Computed values

Dy₂Fe₂Te (No. 194)
functional: r2SCAN
formation energy: -0.54 eV per atom

Cu3Au3Ta2Se8 (C222)
functional: HSE06
formation energy: -0.55 eV per atom

Li17Mg5Pd7Ge7Te4 (R3m)
functional: r2SCAN+rVV10
formation energy: -0.69 eV per atom

CuPdTe₂ (No. 164)
functional: PBEsol
formation energy: -0.21 eV per atom

Rb4Pd (P-3m1)
functional: r2SCAN+rVV10
formation energy: 0.09 eV per atom

TlVTeO6 (Ima2)
functional: r2SCAN+U
formation energy: -1.61 eV per atom

Mg2SeS (P4/mmm)
functional: r2SCAN+rVV10
formation energy: -1.56 eV per atom

Ca₂PtAg (No. 225)
functional: r2SCAN+rVV10
formation energy: -0.61 eV per atom

Li₂Cd₃SiTe₃S₃ (No. 1)
functional: r2SCAN
formation energy: -0.82 eV per atom

Be₂In₂Si₂O₇ (No. 7)
functional: r2SCAN
formation energy: -2.45 eV per atom

Ca₂InGa (No. 225)
functional: PBEsol
formation energy: -0.47 eV per atom

BaNi₃P₇ (No. 160)
functional: r2SCAN
formation energy: -0.31 eV per atom

ScMg₂AlB₈ (No. 191)
functional: r2SCAN
formation energy: -0.36 eV per atom

Zr3B4Se (R-3m)
functional: r2SCAN
formation energy: -1.07 eV per atom

Mg4HgS5 (R3m)
functional: r2SCAN
formation energy: -1.35 eV per atom

Pd₂SeI₂ (No. 92)
functional: r2SCAN
formation energy: -0.30 eV per atom